Compound, Symmetry, Case, Theory, Volume per atom [Å3/atom]
TiIrO4 (titanium iridium oxide), No. 119, -1% strain applied along the [110] axis, CHGNet 0.3.0 (machine-learned potential), 12